H transfer from adsorbed Hacac to the Mo(110) surface to form adsorbed acetylacetonate, Hacac: acetylacetone (enol), acac: acetylacetonate; harmonic transition-state theory on optB88-vdW//rev-vdW-DF2 (remark: the same calculation in rev-vdW-DF2 missed its lab check on barriers); log10 of the forward rate constant in s⁻¹ at 200 °C 8.8; log10 of the forward rate constant in s⁻¹ at 300 °C 9.7; log10 of the forward rate constant in s⁻¹ at 400 °C 10.3; common logarithm of the rate constant of the back reaction in s⁻¹ per site, at 300 °C and unit coverages -3.5; reactive sticking coefficient at 300 °C (log10) 0.0
decomposition of surface-bound SiH(CH₃)₃ to surface-bound Si(CH₃)₃ and hydrogen adatom on Ru(0001); harmonic transition-state theory on optB88-vdW//rev-vdW-DF2 (remark: the same calculation in rev-vdW-DF2 missed its lab check on barriers; it probably has a faster way to split; the saddle is mainly another motion than the bond's breaking); log10 of the forward rate constant in s⁻¹ at 200 °C 11.6; log10 of the forward rate constant in s⁻¹ at 300 °C 11.8; log10 of the forward rate constant in s⁻¹ at 400 °C 12.0; common logarithm of the rate constant of the back reaction in s⁻¹ per site, at 300 °C and unit coverages 3.2; reactive sticking coefficient at 300 °C (log10) -0.1